Computed values

Formula	Space group	System	Method	Result
(001) orthorhombic MnP surface	Pnma, orthorhombic	slab thickness = 8.8 Å	PBE	net moment 0.9 μB/atom
(100) GeSi3 surface	C2, monoclinic	6.8 Å layer with hydrogen surface passivation	PBE	ionization energy 4.4 eV
(001) PbGeO3 surface	C2/m, monoclinic	slab thickness = 6.7 Å	HSE06@PBE	calculated smallest direct gap 3.020 eV
Zn2SSe	P63mc, hexagonal	P_S defect, 12.5% P doping	LDA	calculated widest gap near the Fermi level 1.277 eV; calculated gap between filled and empty levels 0.000 eV